DFT results

At the GGA-PBEsol level, Bi at the Mo position (Bi_Mo) in molybdenum telluride Mo3Te4 (#148) (1 in 12) shows a substitution energy E_sub of 2.61 eV.

According to DFT-LDA, Bi substituting for Te (site 1 of 2) in Cd2Hg2SeTe3 (Pmm2) (1 in 12) (remark: doubtful: it includes the strain energy of another functional's geometry) has a substitution energy E_sub of 1.29 eV.